orthorhombic GeLa$_{4}$NSn (Cmcm) by r²SCAN => resistivity times mean free path along worst axis 64.4 ×10⁻¹⁶ Ω m², spin polarisation of current 4 %
orthorhombic AuCaSi$_{3}$Y (Fmmm) by r²SCAN => resistivity times mean free path along worst axis 28.6 ×10⁻¹⁶ Ω m²
tetragonal In$_{5}$Pb$_{3}$ (P4/mmm) by r²SCAN => resistivity times mean free path along worst axis 11.4 ×10⁻¹⁶ Ω m²
V4CrRu3 (Pmmm) by r²SCAN => resistivity times mean free path along worst axis 12.4 ×10⁻¹⁶ Ω m², spin polarisation of current 20 %